Simulation summary

r2SCAN+rVV10 predicts that Mg and Zr co-doped wurtzite AlN (16.7% and 16.7% of cation sites, respectively) (-1% biaxially strained (0001) film, disorder represented by a single Al₃₂Mg₈Zr₈N₄₈ SQS, concerted polarization flip through the flat-layered hexagonal structure) has a volume per cation site (TS) of 20.53 Å^3, a (c/a)_TS of 1.433 and a theoretical VBM–CBM gap (at the transition state) of 1.0 eV.
r2SCAN+rVV10 gives polar orthorhombic (Pca21) Hf₀.₂₅Zr₀.₇₅O₂ with Si on 3.12% of the cation sites (0 GPa, one Zr₂₄Hf₇SiO₆₄ quasirandom supercell, lowest of the unconstrained ferroelectric switching paths found, 32 formula units) a volume per cation site (TS) of 33.73 Å^3 and a theoretical VBM–CBM gap (at the transition state) of 4.6 eV.
r2SCAN+rVV10 gives polar orthorhombic (Pca21) ZrO2 with Er on 6.25% of the cation sites and compensating vacancies on 1.56% of the O sites ((111) film at +2% biaxial strain, one quasi-random Zr30Er2O63 cell, lowest unconstrained path found for polarization reversal in 32 formula units) (remark: 4f levels left out) a volume per cation site (TS) of 34.78 Å^3 and a theoretical VBM–CBM gap (at the transition state) of 4.0 eV.
r2SCAN+rVV10 gives polar orthorhombic (Pca21) HfO2 with Gd on 6.25% of the cation sites and compensating vacancies on 1.56% of the O sites ((001) film at -3% biaxial strain, one quasi-random Hf30Gd2O63 cell, uniform polarization reversal through the tetragonal structure) (remark: 4f levels left out) a volume per cation site (TS) of 32.15 Å^3 and a theoretical VBM–CBM gap (at the transition state) of 4.0 eV.